Simulation summary

[GGA-PBEsol] B3Si (space group Imma), Cr substituting for B (site 2 of 4), 1 in 24: substitutional energy = 4.09 eV
[HSE] AuPt2Sr6(11-20) (space group P-31m), slab thickness = 7.4 Å: electronic DOS in a window of about ±0.2 eV centered on the Fermi energy = 0.537 states/eV per atom
[GGA-PBEsol] F3FrMn (space group Pm-3m), neutral Va(Mn), 30-atom cell, chemical potentials of the pure elements (remark: doubtful): defect formation energy = 0.42 eV
[rVV10] TiRhCu2 (space group I4/mmm), (100) surface, 7.1 Å film: work function Φ = 4.70 eV
[r²SCAN-L] Ti2C (space group Fd-3m), Ge substituting for Ti, 1 in 32: electronic DOS in a window of about ±0.4 eV centered on the Fermi energy = 0.563 states/eV per atom
[PET-OMat-S (machine-learned potential)] BiPSc2 (space group P63/mmc): mean atomic volume = 22.5 A^3/atom
[optB88-vdW] AlB2-type ZrB2 (space group P6/mmm), (10-11) surface, 6.5 Å film: work function Φ = 4.23 eV; vs experiment: ZrB2 (P6/mmm): work function 3.74 eV (298 K)
[HISS] CdHgS3Zn(100) (space group P21), slab thickness = 12.0 Å: E_vac − E_CBM = 4.02 eV
[DFT-LDA] AgGeInS4 (space group I-4), Pb(In), 1 in every 5 substituted: total spin magnetic moment of the cell = 0.924 μ_B, largest local magnetic moment (spin contribution) = 0.171 μ_B
[GGA-PBEsol] Y3Sc2InN6 (space group P-3m1), neutral Y vacancy (site 1 of 2), 48-atom cell (remark: doubtful: the moment doesn't fit the electron count, so bands are partly filled on this k-mesh): total spin magnetic moment of the cell = 0.890 μ_B, largest local magnetic moment (spin contribution) = 0.158 μ_B
[HISS] CaPd2Sc2(100) (space group P4/mbm), slab thickness = 7.8 Å: work function Φ = 3.58 eV
[HSE] AgAu4(110) (space group C2/m), slab thickness = 3.4 Å (remark: doubtful: it includes the strain energy of another functional's geometry): surface energy = 1.06 J/m2
[r²SCAN+SOC] InPt2ScSr (space group I-4m2): electronic DOS in a window of about ±0.4 eV centered on the Fermi energy = 0.589 states/eV per atom
[rVV10] Cl4Mn (space group C2/c), neutral Va(Mn), 30 atoms/cell: total spin magnetic moment of the cell = 13 μ_B, largest local magnetic moment (spin contribution) = 2.582 μ_B
[HISS] α-C3Mg2(001), slab thickness = 7.4 Å: computed Eg = 2.09 eV
[GGA-PBEsol] ordered Ga0.5Al0.5Bi (space group R3m), neutral Va(Ga), 28-atom cell, chemical potentials of the pure elements: defect formation energy = 1.18 eV
[HSE] D024 TiPt3 (space group P63/mmc), Hf substituting for Ti (site 2 of 2), 1 in 8: substitutional energy = -0.90 eV
[HSE] Al2InN3(010) (space group Cc), slab thickness = 4.9 Å: computed Eg = 1.85 eV
[SCAN+rVV10] ordered Ba0.5Sr0.5Mg5Ni2 (space group C2/m): electronic DOS in a window of about ±0.4 eV centered on the Fermi energy = 0.559 states/eV per atom
[r²SCAN+D3(BJ)+SOC] Au2Cu3InSn6 (space group Cm), neutral Va(Sn) (next to 2 Au, 3 Cu, 1 In and 3 Sn), 36-atom cell, chemical potentials of the pure elements (remark: doubtful: it includes the strain energy of another functional's geometry): defect formation energy = 0.43 eV
[r²SCAN+rVV10] YNb2Fe2 (space group I4/mmm), neutral Nb-on-Fe antisite, 25-atom cell: electronic DOS in a window of about ±0.4 eV centered on the Fermi energy = 0.773 states/eV per atom
[HSE] PdAu2Zn6 (space group C2/m), (100) surface, 16.7 Å film: electronic DOS in a window of about ±0.2 eV centered on the Fermi energy = 0.244 states/eV per atom
[r²SCAN] MgTi5(11-20) (space group P-6m2), slab thickness = 7.3 Å: mean nearest-neighbour distance = 2.764 Å, height difference between the highest and lowest nuclei in the film = 6.443 Å, shortest interatomic distance = 2.684 Å
[GGA-PBEsol] Ru3ScSn2 (space group P-3m1): lowest ω_opt(Γ) (< 0 if imaginary) = 85.79 cm-1
[r²SCAN+rVV10] FeNb2S6, P(S) (site 1 of 3) in a sheet, 1 in every 18 substituted (remark: doubtful: the cell's symmetry or starting geometry may have kept it from a lower structure): work function Φ = 5.78 eV
[SCAN+rVV10] 4H-Ag(11-20), slab thickness = 7.2 Å (remark: doubtful): work function Φ = 4.28 eV; vs experiment: Ag (phase not stated): work function 4.46 eV (average over surfaces)
[GGA-PBEsol] Ca2Ga3Ir4Zn (space group P-4m2), neutral Zn(Ca), 30 atoms/cell: mean outward relaxation of the nearest neighbours around the defect = -0.046 Å, maximum host-atom displacement Δr_max = 0.871 Å
[PET-OMat-S (machine-learned potential)] B6Y (space group Pm-3m), Gd(Y), 1 in every 8 substituted: substitutional energy = -0.38 eV
[DFT-LDA] ordered Sn0.2Ge0.8Se0.1S0.5Te0.4 (space group Amm2) (remark: doubtful: it includes the strain energy of another functional's geometry): alloy formation enthalpy from the I4mm parent compounds SnGe4Se3Te2 and SnGe4S3Te2 = -0.305 meV/atom
[r²SCAN] Ta6Nb (space group R-3): electronic DOS in a window of about ±0.2 eV centered on the Fermi energy = 1.304 states/eV per atom
[GGA-PBEsol] Sc2PAs (space group P4/mmm), Sn substituting for As, 1 in 8: electronic DOS in a window of about ±0.4 eV centered on the Fermi energy = 0.230 states/eV per atom
[HSE] BaGe4Pd4(001) (space group I4/m), slab thickness = 9.5 Å (remark: doubtful: it includes the strain energy of another functional's geometry): surface energy = 0.70 J/m2